Fe$_{2}$RbI$_{8}$ (C2/m) by r²SCAN+U+rVV10 → volume 47.0 Å³ per atom
SnPd$_{4}$Ge (Pnma) by r²SCAN → electrons per atom (filled shells, Ge 4s) 1.4, band centre from the Fermi level (filled shells, Ge 4s) -9.49 eV, electrons per atom (filled shells, Ge 4p) 2.7, band centre from the Fermi level (filled shells, Ge 4p) -4.34 eV
GaCu$_{2}$Te$_{3}$ (Cc) by r²SCAN+rVV10 → mean Bader charge (Cu) 0.21 e, mean Bader charge (Ga) 0.65 e, mean Bader charge (Te) -0.36 e
Ni$_{3}$AgBa$_{2}$F$_{12}$ (C2/m) by r²SCAN+U → effective density of valence states at 300 K 2.2e+20 per cm³, distance to the next valence band of its spin 0.00 eV, distance to the valence top of the other spin 0.06 eV
Ni$_{14}$WMg (P4/mmm) by r²SCAN → net magnetic moment 0.42 μB per atom
RbBaYCl6 (P-31c) by r²SCAN+rVV10 → volume 34.7 Å³ per atom
Eu3Rh2B2N3 (I4/mmm) by r²SCAN → colour CIELAB (L*) 72, colour CIELAB (a*) 1, colour CIELAB (b*) 8, colour CIELAB (C*) 8
PuAg$_{2}$SrCl$_{8}$ (P-1) by r²SCAN+U → formation energy -1.73 eV per atom
CdCl2-type NiCl2 (R-3m) by r²SCAN+U+rVV10 → mean electron effective mass 4.20 electron masses
Re7B3 (P63mc) by r²SCAN → electrons per atom (filled shells, Re 5d) 5.9, band centre from the Fermi level (filled shells, Re 5d) -3.89 eV, electrons per atom (filled shells, B 2p) 2.6, band centre from the Fermi level (filled shells, B 2p) -5.39 eV
MgIr3Ga2 (P4/mmm) by r²SCAN → theoretical band gap 0.00 eV
ZnAcAsO (P4/nmm) by r²SCAN → quadrupole coupling size (O) 0.429 MHz, highest NQR line (O) 0.129 MHz
RhCr$_{3}$S$_{6}$ (R-3) by r²SCAN → effective density of valence states at 300 K 1.4e+20 per cm³, distance to the next valence band of its spin 0.05 eV, distance to the valence top of the other spin 0.08 eV
Ga$_{2}$CuPd$_{4}$La (R-3m) by r²SCAN → colour CIELAB (L*) 80, colour CIELAB (a*) 4, colour CIELAB (b*) 8, colour CIELAB (C*) 9
Pd$_{3}$Se$_{4}$ (R-3m) by r²SCAN+rVV10 → reflectance (450 nm) 67 %, reflectance (550 nm) 71 %, reflectance (633 nm) 72 %, reflectance (650 nm) 72 %
SnZnCa (Pnma) by r²SCAN → plasma frequency 2.41 eV, rms Fermi velocity 5.55 ×10⁵ m/s, resistivity times mean free path 50.2 ×10⁻¹⁶ Ω m², lowest plasma frequency 2.04 eV, highest plasma frequency 2.73 eV, resistivity times mean free path along best axis 41.2 ×10⁻¹⁶ Ω m²